Computed values

HfZr₂Rh (No. 123) | SevenNet-0 (machine-learned potential) | formation energy -0.39 eV atom⁻¹
Na2CaCd2Te4 (C2/m) | GW (G0W0@r2SCAN) | calculated minimum direct energy gap 2.361 eV